Simulation summary

ordered NiGe0.5Si0.5 in Pmc2_1 was studied in PBE, where its ρ equals 6.972 g/cm³, its ⟨d_NN⟩ equals 2.319 Å, its cell length a equals 3.415 Å, its lattice parameter b equals 5.747 Å, its unit cell dimension c equals 5.294 Å and its mean distance d_avg of the 10 nearest atoms from the Ni site equals 2.541 Å. Within PBEsol, B32 CdLi is found to have a ρ of 5.527 g/cm³, a ⟨d_NN⟩ of 2.856 Å, a cell length a of 6.595 Å and a mean distance d_avg of the 8 nearest atoms from the Cd site of 2.856 Å. Experimentally, it has a = 6.7 Å (γ cF16). Within r2SCAN+D3(BJ), CuP2SbSe6 in C2 is found to have a ρ of 4.904 g/cm³, a ⟨d_NN⟩ of 2.287 Å, a cell length a of 6.468 Å, a lattice parameter b of 11.26 Å, a unit cell dimension c of 7.014 Å and a β angle of the conventional unit cell of 107.0 degrees. NbO4V in Cmmm was studied in PBEsol, where its ρ equals 5.342 g/cm³, its ⟨d_NN⟩ equals 1.971 Å, its cell length a equals 6.568 Å, its lattice parameter b equals 6.660 Å, its unit cell dimension c equals 2.954 Å and its shortest interatomic distance involving V equals 1.962 Å.